DFT-PBEsol predicts that Nb3Mo3Al2C4 (P-3m1, no. 164) has a N(E) within ~0.4 eV of E_F of 0.479 states/eV per atom.

DFT (r2SCAN) gives Zn_Ni in MgLa2Ni2 (P4/mbm, no. 127) (25% Zn-doped) a N(E) within ~0.4 eV of E_F of 0.755 states/eV per atom.